[rSCAN] Sc2SbTe [R-3m]: D(E) averaged from about 0.2 eV below to about 0.2 eV above E_F = 0.523 states/eV per atom, average band velocity magnitude at E_F = 4.834 10⁵ m/s
[optB88-vdW] lanthanum rhodium platinum boride LaRh2PtB [P4/mmm]: D(E) averaged from about 0.2 eV below to about 0.2 eV above E_F = 0.195 states/eV per atom